{"compound": "Fe4CoNi", "space_group": "Amm2", "system": "+1.5% shear strain between [010] and [100]", "method": "MACE-MPA-0 (machine-learned potential)", "strain energy [meV/atom]": 1.072, "shear stress [GPa]": 1.949}